crystal  space group  system  functional  V/N [Å³ per atom]
ordered Mg$_{0.5}$Zn$_{0.5}$Se  P$\bar{4}$m2  at 3 GPa  WC  23.1
HfTe  P-6m2  at 2 GPa  LDA  21.9
CaSn$_{2}$Se$_{3}$  Immm  -  rMS-RPBEl  27.8
InAl$_{2}$PBi$_{2}$  P3m1  -  GGA-PBEsol  29.5